Task: estimate the PBEsol on r2SCAN geometries result for Ta in solid solution in Ti2N (dititanium nitride) (#136) (rich limits from the elemental reference phases or the onset of spontaneous vacancy formation, neglecting secondary compound phases) (remark: not checked against measurements).
Answer: equilibrium E_a for interstitial diffusion from the ground-state site, Ti-rich 6.32 eV and equilibrium E_a for interstitial diffusion from the ground-state site, N-rich 8.53 eV

Task: estimate the optB86b-vdW on r2SCAN geometries result for Al in solid solution in TiN (titanium nitride) (#225) (rich limits from the elemental reference phases or the onset of spontaneous vacancy formation, neglecting secondary compound phases) (remark: not checked against measurements).
Answer: equilibrium E_a for interstitial diffusion from the ground-state site, Ti-rich 9.02 eV and equilibrium E_a for interstitial diffusion from the ground-state site, N-rich 11.54 eV